First-principles data

compound	case	functional	association energy (energy released on pairing) for Si_La⁺¹ + Hᵢ⁺¹ -> (Si_La-Hᵢ)⁺² [eV]	association energy (energy released on pairing) for Si_La⁺¹ + Hᵢ⁻¹ -> (Si_La-Hᵢ)⁰ [eV]	association energy (energy released on pairing) for Si_La⁻¹ + Hᵢ⁻¹ -> (Si_La-Hᵢ)⁻² [eV]
A-lanthanum sesquioxide	hydrogen–silicon defect pair (Hᵢ–Si_La)	HSE06	0.77	0.35	0.20